Computed values

formula	space group	system	method	remark	result
ZnSe	-	Fe-on-Zn substitution, net spin 5 μB at charge +1 and 4 μB at charge 0	DD-r2SCAN	-	mass-weighted atomic displacement between the relaxed +1 and 0 charge states 1.82 amu^½ Å; maximum atomic displacement between charge states +1 and 0 0.06 Å
bare α-Al₂O₃(0001) slab	-	ordered monolayer of the phosphonic acid C7H9O3P (R-PO(OH)2 → RPO3H* + H*, R = benzyl, H* on a surface anion), 3.41 molecules per nm², 2 per cell	rev-vdW-DF2	this kind of calculation missed its lab check; protons moved, so the layer isn't quite the equation's product; includes a rearrangement of the surface	film thickness from the topmost atom of the uncoated substrate to the topmost atom of the monolayer, ignoring hydrogen 7.1 Å
GaF3(01-12) at its sixfold site	-	reaction Ga* + 3 F* + 2 HBr(g) → Ga vacancy + GaFBr2(g) + 2 HF(g) at a top Ga atom (originally bonded to 6 F), 2.01 nm² cell	r2SCAN+rVV10	this method missed its lab check on which materials etch	energy change of the overall reaction per etched atom 3.58 eV
amorphous In-Ga-Zn oxide (In:Ga:Zn = 2:1:3)	-	O atom (bonded to 4 In; 2.90 Å from the defect) at interstitial H (charge -1; as H on metal; nearest metals Zn at 1.7 Å, In at 1.8 Å, Zn at 2.7 Å, Zn at 2.8 Å and Zn at 3.0 Å)	HSE06 on r2SCAN geometries	such values missed their lab check; a learned potential made the glass; usually not the lowest form at this charge; includes a lasting rearrangement of the glass	¹⁷O NMR quadrupolar coupling parameter C_Q 1.96 MHz
a shorted capacitor of polar (Pca21) ZrO2 (001) between Ti-ended TiN(111) electrodes	-	8 cation planes thick, rock-salt TiN strained to fit the film, abrupt single-domain model, polarization counted from cubic fluorite, with 1/2 N added for each outermost cation at its top interface, polarized away from the top interface	RPBE on r2SCAN+rVV10 geometries	not checked against measurements; includes any change in the interface's reconstruction	ΔE(stoichiometric → N-rich interface), with N taken from N₂ at 0 K, uncorrected -2.87 eV per N added
clean Al(111)	-	C atom (in C6H14N; bonded to 3 H and C; one of 4 alike) of the adsorbed product of the step SiH3(NiPr2) → SiH3* + NiPr2*, coverage 0.91 per nm²	RPBE ΔSCF on r2SCAN+rVV10 geometries	not checked against measurements; the product may have lower forms	C 1s binding energy shift with respect to C bound to 3 H and another C in gaseous SiH₃(NiPr₂) (adsorbate-free surface's work function added) -1.65 eV
a-InGaZnO₄ (6.9 OH/nm²)	-	those unreacted O-H bonds that were held in place (4 per cell) around the step O-H* + TiCl4 → O-TiCl3* + HCl, 1.2 nm² cell	finite-field PBEsol	not checked against measurements; one small patch, and a learned potential made the glass; the product may have lower forms; each bond is taken as a local mode	integrated molar absorption coefficient summed over their IR stretching bands (after the step, field normal to the surface) 57 km/mol
bixbyite In2O3	Ia-3	Rh on In's site, charge +1, spin 1/2, on the In site with 6 O at a mean 2.18 Å, about Ci symmetry, nucleus: O with 4 In at 2.13 to 2.23 Å, 4.07 Å from the atom with the most spin, mean of 2 alike	r2SCAN on HSE06 geometries	-	¹⁷O NQCC -0.89 MHz; Voronoi spin population of the atom 0.012 electrons
Ti₅Si₃	#193	diffusion of interstitial H, no tunneling, in the fastest direction, along [001]	r2SCAN + harmonic transition-state theory	not checked against measurements	log₁₀[D(100 °C)/(m² s⁻¹)] -12.4; log₁₀[D(400 °C)/(m² s⁻¹)] -9.7; log₁₀[D(800 °C)/(m² s⁻¹)] -8.4; Arrhenius activation energy E_a of diffusion at 400 °C 0.45 eV; log₁₀ of the diffusivity prefactor in m²/s at 400 °C -6.3
amorphous oxide with a metal composition of In:Ga:Zn = 2:1:2	-	In atom (bonded to 5 O at 2.04 to 2.29 Å), defect-free, quenched sample 5	LAK on r2SCAN geometries	such values missed their lab check, which had only other elements; a learned potential made the glass	indium-115 quadrupolar coupling C_Q 188 MHz
OSiMe3- and OH-terminated amorphous SiO₂ (2.1 and 2.1 per nm², respectively)	-	F atom (bonded to Mo; one of 6 alike) of intact adsorbed MoF6, coverage 0.69 per nm²	PBEsol ΔSCF on r2SCAN+rVV10 geometries	not checked against measurements; one small patch, and a learned potential made the glass; the surface is metastable, as it has a lower form; at best metastable, as a reacted form is lower; less sure, as electrons probably drifted into a level that the hole pulls down	chemical shift ΔE_b of the fluorine 1s binding energy relative to fluorine bonded to molybdenum in MoF₆ vapour -2.30 eV
addition reaction MoOCl₃ + Si₂H₆ → Mo(SiH₃O)(SiH₃)Cl₃ in the gas phase	-	-	transition-state theory with Eckart tunneling on ωB97M-V//ωB97X-D3(BJ) (ωB97X-V for some structures)	not checked against measurements; may be far slower at low pressure	common logarithm of the high-pressure limiting rate coefficient in cm³ molecule⁻¹ s⁻¹ at 100 °C -25.8; common logarithm of the high-pressure limiting rate coefficient in cm³ molecule⁻¹ s⁻¹ at 200 °C -23.6; common logarithm of the high-pressure limiting rate coefficient in cm³ molecule⁻¹ s⁻¹ at 300 °C -22.2; common logarithm of the high-pressure limiting rate coefficient in cm³ molecule⁻¹ s⁻¹ at 400 °C -21.1
Ga:ZrO₂ in the antipolar Pbca phase, 6.25 cation% Ga, with compensating V_O on 1.56% of O sites	-	clamped to the polar phase's (001) plane at -1% biaxial strain, in its own lowest orientation, one quasi-random Zr30Ga2O63 cell	r2SCAN+rVV10	-	Bader charge of Ga (average) 2.00 e; Bader charge of Zr (average) 2.69 e; Bader charge of O (average) -1.34 e
Zn at the Σ11 (113)[1-10] symmetric tilt grain boundary in bcc Mo	-	substituting for Mo, 3.04 solute atoms per nm²	r2SCAN meta-GGA	-	nearest-neighbour Zn–Mo spacing (minimum) 2.52 Å; Bader charge on the zinc solute -0.42 e; expansion normal to the boundary relative to the clean boundary -0.11 Å
H_i in a-Sn-Zn-O (Sn:Zn = 2:1)	-	charge -1, with H bonded to Sn at 1.69 Å, and 2.31 Å from the nearest O	r2SCAN meta-GGA	a learned potential made the glass; this method's wavenumbers just missed their lab check	highest-frequency H vibrational mode (harmonic) 1952 cm^-1; Bader charge on H -0.30 e
an O vacancy with added F near the interface of SiO2 on Si(001) (model 3)	-	1.8 Å into the amorphous SiO2 from interface 1	HSE06 hybrid DFT	one site in one model; not checked against measurements	fluorine binding energy referenced to the free atom for a Fermi level at the silicon valence band edge (positive when bound) 5.03 eV; binding energy relative to an isolated F atom with the Fermi level at Si midgap (positive = bound) 4.47 eV